First-principles data

1. the reaction chd* → cyclo[CH2CHCHCHCHCH]* + H* on Ir(111) precovered with 1.9 (EtCp) per nm², 1.61 nm² cell, chd: 1,3-cyclohexadiene: harmonic transition-state theory on r2SCAN+rVV10//rev-vdW-DF2 (remark: the same calculation in rev-vdW-DF2 missed its lab check on clean surfaces' barriers; any barrier to entering the layer is left out; may be too fast, as any rise to the separated fragments isn't counted) common logarithm of the reaction probability per surface collision from the gas phase at 300 °C, layer blocking not included 0.0
2. reaction Ti(N(CH3)2)3(Cp)* → Ti(N(CH3)2)3* + (Cp)* on Si-terminated C54-TiSi2(111) precovered with 13.2 H per nm², 1.82 nm² cell: harmonic transition-state theory on RPBE//rev-vdW-DF2 (remark: the surface itself rearranges; counts from the reactant's rearranged layer; the top may be too high, as its layer is in a higher form than the reactant's; the search may have missed a lower arrangement of the layer; may include a further rebuilding of the surface; may be too fast, as any rise to the separated fragments isn't counted) common logarithm of the reaction probability per surface collision from the gas phase at 300 °C, layer blocking not included -27.7
3. the reaction IrCl(CO)3* → Ir(CO)3* + Cl* on Si-terminated IrSi(011) (axes b < a < c) precovered with 3.8 N(CH3)2 per nm², 1.57 nm² cell: harmonic transition-state theory on optB88-vdW//rev-vdW-DF2 (remark: the same calculation in rev-vdW-DF2 missed its lab check on clean surfaces' barriers; any barrier to entering the layer is left out; may be too fast, as any rise to the separated fragments isn't counted) common logarithm of the reaction probability per surface collision from the gas phase at 300 °C, layer blocking not included 0.0
4. reaction Rh(C2H4)2(Cp)* → Rh(cyclo[CCHCHCHCH])(C2H4)2* + H* on Rh(211) precovered with 11.2 H per nm², 1.78 nm² cell: harmonic transition-state theory on RPBE//rev-vdW-DF2 (remark: may be too fast, as any rise to the separated fragments isn't counted) common logarithm of the reaction probability per surface collision from the gas phase at 300 °C, layer blocking not included -18.7
5. the reaction HCHO* → CH2* + O* on Mo(110) precovered with 4.5 N(CH3)2 per nm², 1.12 nm² cell: harmonic transition-state theory on rev-vdW-DF2 (remark: this method missed its lab check on clean surfaces' barriers; the layer rearranges into a higher form than its reference, and a lower one may exist; any barrier to entering the layer is left out) common logarithm of the reaction probability per surface collision from the gas phase at 300 °C, layer blocking not included 0.0
6. dissociation of adsorbed WF6 into adsorbed WF5 and F on W-covered, Si-terminated tetragonal WSi2(112) (18.5 W nm⁻²), 1.24 nm² cell: harmonic transition-state theory on r2SCAN+rVV10//rev-vdW-DF2 (remark: the same calculation in rev-vdW-DF2 missed its lab check on clean surfaces' barriers; the layer is metastable; only an estimate, as no saddle converged; may be too fast, as any rise to the separated fragments isn't counted) log10 of the reactive uptake coefficient per gas-surface collision at T = 300 °C 0.0
7. RuCl2(CO)3* dissociation to RuCl(CO)3* + Cl* on the (100) face of Al-terminated RuAl carrying 5.6 CH3 per nm², 1.07 nm² cell: harmonic transition-state theory on optB88-vdW//rev-vdW-DF2 (remark: the same calculation in rev-vdW-DF2 missed its lab check on clean surfaces' barriers; the layer rearranges into a higher form than its reference, and a lower one may exist; any barrier to entering the layer is left out; may be too fast, as any rise to the separated fragments isn't counted) common logarithm of the reaction probability per surface collision from the gas phase at 300 °C, layer blocking not included 0.0
8. surface reaction SiH3CH3* → CH3* + SiH3* over Si-terminated tetragonal MoSi2(112) pre-covered by 4.0 adsorbed PF3 per square nanometre, 1.24 nm² cell: harmonic transition-state theory on RPBE//rev-vdW-DF2 (remark: the layer has a lower arrangement that the search missed; counts from the reactant's rearranged layer; the top may be too high, as its layer is in a higher form than the reactant's; the search may have missed a lower arrangement of the layer; only an estimate, as no saddle converged) common logarithm of the reaction probability per surface collision from the gas phase at 300 °C, layer blocking not included -21.7
9. reaction (CH3)2NNH2* → N(CH3)2* + NH2* on Ru(0001) precovered with 1.9 (MeCp) per nm², 1.59 nm² cell: harmonic transition-state theory on RPBE//rev-vdW-DF2 (remark: any barrier to entering the layer is left out; may be too fast, as any rise to the separated fragments isn't counted) common logarithm of the reaction probability per surface collision from the gas phase at 300 °C, layer blocking not included -9.5
10. AlH(CH3)2* → Al(CH3)2* + H* on Rh-precovered Al/Rh-terminated RhAl(110) (15.8 Rh/nm²), 1.01 nm² cell: harmonic transition-state theory on RPBE//rev-vdW-DF2 log10 of the reactive uptake coefficient per gas-surface collision at T = 300 °C 0.0
11. reaction SiH3N(CH3)2* → SiH2N(CH3)2* + H* on Ru/Si-terminated CsCl-type RuSi(110) precovered with 12.3 F per nm², 0.97 nm² cell: harmonic transition-state theory on r2SCAN+rVV10//rev-vdW-DF2 (remark: the same calculation in rev-vdW-DF2 missed its lab check on clean surfaces' barriers; the layer has a lower arrangement that the search missed; the surface itself rearranges; counts from the reactant's rearranged layer; may include a further rebuilding of the surface; any barrier to entering the layer is left out; may be too fast, as any rise to the separated fragments isn't counted) common logarithm of the reaction probability per surface collision from the gas phase at 300 °C, layer blocking not included 0.0
12. reaction Ni(acac)2* → Ni(acac)* + acac* on Al/Ni-terminated NiAl(110) precovered with 3.0 C2H5 per nm², 1.64 nm² cell, acac: acetylacetonate: harmonic transition-state theory on RPBE//rev-vdW-DF2 (remark: the path may rise further; only an estimate, as no saddle converged; may be too fast, as any rise to the separated fragments isn't counted) common logarithm of the reaction probability per surface collision from the gas phase at 300 °C, layer blocking not included -16.6